Computed values

HSE06 predicts that 2H-gallium arsenide has a theoretical minimum direct band gap of 1.33 eV and a theoretical band gap in the presence of spin-orbit coupling of 1.21 eV. Experiment gives GaAs (sphalerite, F-43m) a band gap of 1.42 eV (298 K). Experiment gives GaAs (zincblende, F-43m) a band gap of 1.43 eV.
r2SCAN predicts that Ba8Ta16PoO23(PO4)16 in C2 has a magnetic moment per atom of 0.00 μB per atom.
a search for hops corrected in HSE06 (with a learned potential, which alone relaxed some or all structures) predicts that Ba₃SrIn₂Ta₂O₁₂ in Pn3̄m, No. 224 (ion: H, by: interstitial, directions: 3) has a HSE06 3D percolation barrier for interstitial H migration of 0.55 eV.
r2SCAN predicts that a neutral O vacancy in Li2Al2W3TeO16 in P1 (O-rich) has an E_form of 1.95 eV.